| Compound | Symmetry | Case | Functional | Remark | Result |
|---|---|---|---|---|---|
| rhombohedral Ba<sub>3</sub>GeO<sub>4</sub> | No. 160 | (11-20)-oriented surface | RPBE | - | adsorption energy of N by RPBE 1.83 eV |
| trigonal SrMg<sub>2</sub>N<sub>2</sub> | No. 164 | - | r2SCAN+rVV10 | - | bulk modulus 104 GPa |
| hexagonal Ta<sub>2</sub>NbN<sub>3</sub> | No. 189 | - | r2SCAN | - | density 12.73 g/cm³; energy above competing phases 18 meV/atom; cohesive energy 7.46 eV/atom; states at Fermi level 0.03 per eV per atom |
| tetragonal Cs<sub>2</sub>Al<sub>4</sub>SiP<sub>6</sub> | No. 115 | - | r2SCAN | - | formation energy -0.53 eV/atom |
| triclinic Mg<sub>15</sub>PtTi<sub>16</sub>O<sub>48</sub> | No. 1 | - | r2SCAN | - | magnetic moment 0.00 μB/atom |
| Fe4Ga | I4/m | (121) surface | the study of adsorption in BEEF-vdW (on RPBE's structures) | - | spread of the adsorption energy of COOH over BEEF-vdW's ensemble 0.21 eV; spread of the adsorption energy of COOH less that of HCOO over BEEF-vdW's ensemble 0.24 eV; spread of the adsorption energy of HCOO over BEEF-vdW's ensemble 0.29 eV |
| (11-23)-oriented UTe15O48 surface | R-3 | - | r2SCAN | may be polar | surface energy 1.41 J/m2 |
| tetragonal Mn<sub>2</sub>FeCr<sub>5</sub>N<sub>8</sub> | No. 123 | neutral N monovacancy | r2SCAN | - | change of the net moment by a vacancy 1.96 μB |
| Bi4W2TeO15 | C2/c | - | r2SCAN+U | the crystal is unstable | energy to give off O2 1.55 eV per molecule |
| Al7Ta16NbO48 | Fmmm | - | r2SCAN | - | volume 10.9 Å³/atom |
| Rb2BeSiO4 | F-43m | - | r2SCAN | - | hole self-trapping energy 0.54 eV; depth of the self-trapped hole's level 1.44 eV |
| cubic Gd<sub>2</sub>Hf<sub>2</sub>O<sub>7</sub> | No. 227 | (211)-oriented surface | r2SCAN | a learned potential puts a cut that couldn't be used 0.49 J/m² lower | semilocal electron affinity 1.94 eV; semilocal ionisation energy 5.90 eV |